Calculated properties

InGaZnO4 (P2/m), Zn(Ga)-Zn(Ga) associate, Ga and Zn ordered in rows, charge 0, spin 1, about C2h symmetry, nucleus: Zn with 4 O at 1.93 to 2.01 Å, part of the defect, 2.01 Å from the atom with the most spin, mean of 2 alike
functional: PBEsol on HSE06 geometries
remark: a mean over unlike nuclei or directions; not a gapped ground state in this method; the sign means little, as η is near 1
CQ(⁶⁷Zn): 11.8 MHz

ZnO, Sn(Zn)-V(Zn) associate, charge +2, spin 1, about Cs symmetry, nucleus: Zn with 4 O at 1.94 to 2.02 Å, 2.02 Å from the atom with the most spin, mean of 2 alike
functional: DD-PBE0 on HSE06 geometries
CQ(⁶⁷Zn): 18.5 MHz
net spin within the atom's Voronoi cell: 0.008 electrons